Computed values

compound	space group	case	method	remark	calculated electronic band gap [eV]	experiment
Mg2CdY3Cu3	Amm2	-	HSEsol	-	0.00	-
Hf2Ru6C	Fm-3m	(111) surface, 9.1 Å film	HSE06	-	0.00	-
trigonal FeCoNi2	P-3m1, no. 164	-	r2SCAN	-	0.00	-
orthorhombic ordered TaMo0.5W0.5S4	Pmm2, no. 25	-	LDA	-	0.00	-
orthorhombic tin dioxide	Pnma, no. 62	-	HSE06	-	2.68	SnO2 (rutile, P42/mnm): band gap = 3.54 eV (298 K, direct)
monoclinic Cd2HgSeTe2	Cm, no. 8	-	HSE06	-	0.83	-
hexagonal La2PtSe (11-20)	P63/mmc, no. 194	t_film = 6.2 Å	vdW-DF2	doubtful: the gap is so narrow that the bands may be crossed or inverted	0.14	-
tetragonal ordered Li2BeSn0.5Ge0.5	P-4m2, no. 115	-	PBEsol	-	0.00	-
orthorhombic Pt2Al (1 0 0)	Pnma, no. 62	t_film = 10.8 Å	r2SCAN+SOC	-	0.00	-
monoclinic TiTa2C2 (1 1 0)	C2/c, no. 15	t_film = 13.3 Å	HSE06	-	0.00	-
monoclinic HfZrVS6	Cm, no. 8	two-dimensional crystal, 2 monolayers	LDA	-	0.00	-
orthorhombic Be2Zn2CdSSe4	Imm2, no. 44	-	HSEsol	-	2.85	-
cubic Ni2CuSb (1 1 0)	Fm-3m, no. 225	t_film = 10.4 Å	HSE12s+SOC	-	0.00	-
Pb2CdSTe2	P-3m1	-	HISS+SOC	-	0.61	-
orthorhombic ordered Al0.75Ga0.25Sb0.5As0.5	Cmm2, no. 35	-	PBE0	-	1.78	-
hexagonal Ca3ZnAl3Sn2 (10-10)	P-62m, no. 189	t_film = 12.6 Å	r2SCAN	-	0.00	-